Calculated properties

[r2SCAN] K6O2S in P-31m (remark: doubtful): one-third of the trace of the high-frequency dielectric tensor = 3.021, n_avg (long-wavelength limit, mean over directions) = 1.738
[PBEsol] Rb₂AgIrCl₆ in #87 (remark: doubtful): one-third of the trace of the high-frequency dielectric tensor = 5.089, n_avg (long-wavelength limit, mean over directions) = 2.256
[r2SCAN] K₂HfCl₂I₄ in #12, +2.4% axial strain along [001] at fixed cross-section: one-third of the trace of the high-frequency dielectric tensor = 3.415, n_avg (long-wavelength limit, mean over directions) = 1.848
[PBEsol] AuInTe₂ in #1 (remark: doubtful): one-third of the trace of the high-frequency dielectric tensor = 16.00, n_avg (long-wavelength limit, mean over directions) = 4.000 [experimental value: AuInTe2 (chalcopyrite, I-42d): refractive index 3.3 (film, at 650 nm)]
[r2SCAN] FrBaF₃ in #221: one-third of the trace of the high-frequency dielectric tensor = 2.226, n_avg (long-wavelength limit, mean over directions) = 1.492, birefringence (ne − no) = 0.000
[AK13] SnHfSiGeO₇ in #1, uniaxial strain ∥ [001]: -3.6%: one-third of the trace of the high-frequency dielectric tensor = 3.724, n_avg (long-wavelength limit, mean over directions) = 1.930
[PBEsol] ordered BeCdS₁.₅Te₀.₅ in #160 (remark: doubtful): one-third of the trace of the high-frequency dielectric tensor = 6.498, n_avg (long-wavelength limit, mean over directions) = 2.549
[PBEsol] Cs₂Mg₃SiAs₄ in #21 (remark: doubtful): one-third of the trace of the high-frequency dielectric tensor = 7.564, n_avg (long-wavelength limit, mean over directions) = 2.750